Formula; Space group; Functional; Calculated maximum gap around the Fermi energy [eV]; Calculated energy gap between occupied and unoccupied states [eV]
indium gallium aluminum oxide (In₂GaAlO₆); P6̄m2; HSE06 hybrid DFT; 3.552; 3.552